First-principles data

Crystal, Symmetry, Case, Theory, Remark, Result
Ru transport along the Σ11 (113)/[1-10] symmetric tilt grain boundary in face-centred cubic Rh, -, -, RPBE, the same calculation in r2SCAN missed its lab check, energy difference between substitutional Ru and the most stable state of Ru there 0.00 eV
SiHCH2CHCH2* dissociation to CH2CHCH2* and SiH* on the mixed Ni/Si termination of NiSi(010) (b < a < c setting), -, -, rev-vdW-DF2, -, "transition-state C–Si bond length for the bond being broken 2.27 Å; transition-state imaginary-mode wavenumber with immobile slab atoms, sign dropped 153 cm^-1; net adsorbate charge at the transition state from Bader analysis -1.02 e; zero-point energy correction to the forward activation energy -0.05 eV"
amorphous In-Zn oxide (In:Zn = 2:1), -, "O atom (bonded to 3 In at 2.06 to 2.14 Å), defect-free, quenched sample 8", r²SCAN, such values missed their lab check; a learned potential made the glass, ¹⁷O QCC (C_Q) 4.92 MHz; EFG tensor asymmetry 0.63
bare ruthenium (0001) substrate, -, "band of the symmetric C-H stretch of CH3 bonded to Al and Ru (one mode per cell) at the reacting site after the step AlMe3 → AlMe2* + Me*, 1.0 nm² cell", rev-vdW-DF2, not checked against measurements; the product may have lower forms, infrared band strength per cell for out-of-plane polarisation 0.0 km/mol
atomic I adsorbed on Si-terminated CoSi2(111) precovered with 1.3 iPr-amd per nm², -, "1.49 nm² cell, iPr-amd: N,N'-diisopropylacetamidinate", r2SCAN+rVV10//rev-vdW-DF2, the same calculation in rev-vdW-DF2 missed its lab check on clean surfaces, "adsorption energy, with more negative values meaning stronger binding -2.72 eV"
Ni(tmeda) adsorbed on Al-terminated Ni2Al3(10-11), -, tmeda: tetramethylethylenediamine, RPBE//rev-vdW-DF2, the same calculation in rev-vdW-DF2 missed its lab check, "formation energy referenced to solid Ni and gas-phase CH4, NH3 and H2 6.47 eV"
α-cristobalite SiO2(101) with 4.9 Q³ silanols/nm², -, "N atom (in Cl3H2NW; bonded to 2 H and W) of the adsorbed product of the step O-WCl4* + NH3 → O-WCl3(NH2)* + HCl (earlier: WCl5 binds at O-H and loses Cl as HCl), coverage 0.61 per nm²", HSE06 ΔSCF on r2SCAN+rVV10 geometries, "its lab check passed, but had no case like this; the product may have lower forms", "N 1s BE (vs. E_vac of the adsorbate-free surface, one-point calibration to experiment) 404.46 eV"
amorphous In-Zn oxide (In:Zn = 5:1), -, "O atom (bonded to 3 In and 1 Zn; to 2 In and 1 Zn without the defect; 3.94 Å from the defect) at interstitial H (charge -1; as H on metal; nearest metals In at 1.9 Å, In at 2.0 Å, In at 2.9 Å, Zn at 3.1 Å and Zn at 3.4 Å)", r²SCAN, "not checked against measurements; a learned potential made the glass; usually not the lowest form at this charge; without the cell's charged background, about 0.2 eV higher per unit of positive charge; with the core hole its sign may differ", initial-state O 1s core-level binding energy shift relative to the O average in the defect-free film 0.19 eV; initial-state O 1s core-level binding energy shift relative to the same atom in the defect-free structure 0.22 eV
alpha-germanium, -, "complex of an As substitutional and an Al substitutional, at the measured lattice, charge 0, C3v symmetry, local vibrational mode: the highest of 2, 2-fold degenerate", r²SCAN, -, "KE(defect Al)/KE(mode) 0.76; squared amplitude of the normalized mass-weighted eigenvector on a Ge atom 2.44 Å from the defect Al, largest of 3 such values 0.07; mode KE fraction on one Ge at 2.44 Å from defect Al (2nd highest of 3 values) 0.07; squared amplitude of the normalised mass-weighted eigenvector on a Ge atom 2.44 Å from the defect Al, 3rd largest of 3 such values 0.07"
"hydroxylated α-Al2O3(0001), with 15.3 bridging OH per nm²", -, "reaction O-ZnEt* + H2O → O-Zn(OH)* + C2H6 (co-reactant's ligand exchange; following O-H* + ZnEt2 → O-ZnEt* + C2H6; the grafted Zn is bonded to one O and two OH of the surface), 1.37 nm² cell", r2SCAN+rVV10, the reference surface relaxed to a lower form, TS bond length of the new H-C bond 1.41 Å; TS bond length of the new Zn-O bond 2.10 Å; saddle-point distance R(O···H) of the bond broken in the reaction 1.29 Å; saddle-point distance R(Zn···C) of the bond broken in the reaction 2.15 Å; lower bound on the imaginary barrier frequency ω‡ 1303 cm^-1
hafnium dioxide (HfO2), "Pca21, no. 29", "complex of an interstitial H atom and an Y-on-Hf substitution, charge -1, spin 1/2, about C1 symmetry, nucleus: H with 1 O at 1.53 Å, 2 Hf at 2.18 to 2.39 Å and 1 Y at 2.39 Å, part of the defect and with the most spin", HSE, this charge is never the stable one; the electron may be partly the host's own, A_iso(¹H) 781 MHz; electron–nuclear dipolar coupling A_dip of ¹H (A∥ = A_iso + 2A_dip) 7.84 MHz; site spin magnetisation (Voronoi-cell integration) 0.473 electrons; s-projected spin magnetization within the atom's PAW sphere 0.203 electrons; p-orbital spin population in the atom's PAW sphere 0.006 electrons
"amorphous multicomponent oxide with In, Ga and Zn cations in a mole ratio of 2:3:1", -, "In atom (with a share of the trapped electrons; neighbours O at 2.21, 2.26, 2.50 and 2.52 Å; nearest metal In at 2.91 Å; 2.82 Å from the defect) at interstitial H (charge -1; as a hydroxyl; nearest metals Ga at 2.3 Å, Ga at 2.3 Å, Ga at 2.7 Å, In at 2.8 Å and In at 2.9 Å)", r2SCAN ΔSCF, "not checked against measurements; a learned potential made the glass; metals trap two of the electrons, and in HSE06 such forms are almost never as stable as charge +1; without the cell's charged background, about 0.2 eV higher per unit of positive charge", indium 3d core-level binding energy minus its mean value in the film without defects -0.29 eV
amorphous oxide of In and Zn in the atomic ratio 1:2, -, "O atom (bonded to 2 In and 2 Zn; to 2 In and 3 Zn without the defect; 2.65 Å from the defect) at an O vacancy (charge +2; the missing O was bonded to 1 In and 3 Zn; nearest metals Zn at 2.0 Å, Zn at 2.1 Å, Zn at 2.5 Å, In at 2.8 Å and In at 2.9 Å)", r²SCAN, such values missed their lab check; a learned potential made the glass; includes a lasting rearrangement of the glass, ¹⁷O QCC (C_Q) 2.78 MHz; EFG tensor asymmetry 0.44
stack of two antiparallel HfS2 monolayers slipping from the AbC AcB to the AbC BaC stacking sequence, -, "under a vertical pressure of 2 GPa, sites lettered from the bottom, anions in capitals", rev-vdW-DF2, not checked against measurements; this method probably binds layers somewhat too strongly, energy barrier for interlayer sliding 22.57 meV per unit cell; sliding energy barrier per unit area 1.992 meV/Å²
bare TiO2 anatase (101), -, "reaction Si2Cl6 → SiCl3* + SiCl3* (dissociative adsorption; SiCl3 = trichlorosilyl), 1.16 nm² cell", r2SCAN+rVV10, so low a frequency is only rough, lower bound on the imaginary barrier frequency ω‡ 187 cm^-1
"MgO(111) (hydroxylated, bridging OH: 13.1 nm⁻²)", -, "F atom (bonded to C; accepting an H bond from O; one of 2 alike) of intact adsorbed CF2, coverage 1.09 per nm²", HSE06 ΔSCF on r2SCAN+rVV10 geometries, "its lab check passed, but had no case like this; at best metastable, as a reacted form is lower", "F 1s BE (vs. E_vac of the adsorbate-free surface, one-point calibration to experiment) 688.81 eV"